First-principles data

SrTiO3 in P4mm, #99 by GW (G0W0@LDA) => calculated smallest direct gap 3.877 eV; vs observed: SrTiO3 (cubic perovskite, Pm-3m): smallest direct gap 3.75 eV
HfSnO4 in Cmmm, +2% uniaxial strain along [010], other dimensions held by PBE0@PBE => calculated smallest direct gap 4.811 eV